First-principles data

| Formula | Case | Theory | Deformation energy of the surface [eV] | Adsorbate deformation energy [eV] | E_int between the deformed adsorbate and surface [eV] | non-local dispersion part of the adsorption energy [eV] | ΔZPE_ads [eV] | Highest harmonic wavenumber of the adsorbate [cm^-1] |
|---|---|---|---|---|---|---|---|---|
| adsorbed HfBr4 on a bare monoclinic WO3 (001) surface | molecular adsorption, coverage 0.92 nm⁻² | r2SCAN+rVV10 | 0.52 | 0.64 | -2.82 | -0.61 | 0.02 | 266 |